- Rb2CaH4 [I4/mmm], (001) face, t_film = 7.3 Å: DFT (LDA) (remark: doubtful: it includes the strain energy of another functional's geometry) surface energy σ 0.28 J m⁻²
- rock-salt titanium monocarbide, (110) face, t_film = 12.3 Å: PET-OMAD-S (machine-learned potential) surface energy σ 3.88 J m⁻² [expt.: TiC (Fm-3m): mean surface energy = 1.19 J/m² (face)]
- CoAl6 [C2/m], (100) face, t_film = 8.6 Å: DFT-PBEsol (remark: doubtful: it includes the strain energy of another functional's geometry) surface energy σ 1.02 J m⁻²
- dimolybdenum nitride (Mo2N) [R-3m], (11-20) face, t_film = 5.8 Å: PET-OMat-S (machine-learned potential) surface energy σ 2.43 J m⁻²